formula; method; result
Fm-3m Cu (100) covered by Pm-3m ScRh3 (100), lattice match 2; r2SCAN+rVV10; "work of separation 3.59 J/m²; shortest distance across 2.39 Å; contact potential 0.395 eV"
Pnma Ca2SiO4 (100) covered by P-3m1 TiTe2 (0001); r2SCAN+rVV10; "shortest distance across 3.12 Å; interface dipole 0.682 eV"